DFT results

- W₂TaZrSi₈ in C222: PBEsol longest distance from Ta to its first shell of neighbours 3.247 Å
- Ge3Si3N8 in Pm, +1% uniaxial strain along [100], other dimensions held: PBE mean distance to the nearest neighbour 1.785 Å, shortest distance from Si to its first shell of neighbours 1.746 Å, longest distance from Si to its first shell of neighbours 1.798 Å
- Sc5FeN6 in P-3m1: PBE magnetic moment 0.08 μB per atom
- Hf2Nb3N5 in I4/mmm: PBEsol density of states within about 0.2 eV of the Fermi level 0.397 states/eV per atom